We ran r²SCAN on tetragonal Mg-Rh-Pt compound Mg₅Rh₄Pt in P4/mmm, tetragonal and found that its 4d-projected electron count per Rh site in the occupied bands is 8.9, its EF-referenced center of mass of the occupied Rh 4d partial DOS is -1.74 eV, its 5d-projected electron count per Pt site in the occupied bands is 9.4 and its EF-referenced center of mass of the occupied Pt 5d partial DOS is -3.16 eV.
When the 119Sn Mössbauer parameters of orthorhombic Ba-Pd-Sn compound BaPdSn₄ in Cmcm, orthorhombic is calculated with r²SCAN, the mean IS (vs. CaSnO₃ or SnO₂) is 2.44 mm/s.